Computed values

Formula & Symmetry & Functional & Result \\
\hline
RuMn$_3$Sc$_2$ & P6$_3$/mmc, no. 194 & r²SCAN & mean Bader basin volume (Sc) 11.5 Å³; mean Bader basin volume (Mn) 16.7 Å³; mean Bader basin volume (Ru) 24.4 Å³ \\
SnZn$_3$ & P$\bar{1}$, no. 2 & r²SCAN & mean Bader charge (Zn) 0.02 e; mean Bader charge (Sn) -0.05 e \\